Simulation summary

DFT (r2SCAN) predicts that an In atom (bonded to 6 O; 3.76 Å from the defect) at interstitial H (charge -1; as H on metal; nearest metals In at 1.8 Å, In at 1.9 Å, Zn at 2.8 Å, Zn at 3.0 Å and Zn at 3.3 Å) in InGaZnO<sub>4</sub> (amorphous, low density, 5.24 g/cm³) (remark: such values missed their lab check, which had only other elements; a learned potential made the glass; usually not the lowest form at this charge; includes a lasting rearrangement of the glass; the sign means little, as η is near 1) has a quadrupole coupling constant C_Q of ¹¹⁵In of -121 MHz and a η<sub>Q</sub> of 0.96.